Computed values

When the band of the bend of OH bonded to Si (mixed with the Si-O stretch of OH bonded to Si; 2 modes per cell) at the reacting site before the step O-HfBr3* + NH3 → O-HfBr2(NH2)* + HBr (earlier: HfBr4 binds at O-H and loses Br as HBr) on α-cristobalite SiO2(101) with 4.9 single silanols per nm² (1.6 nm² cell) is calculated with DFT-PBEsol (remark: not checked against measurements), the infrared intensity (per cell, field normal to the surface) is 130 km/mol.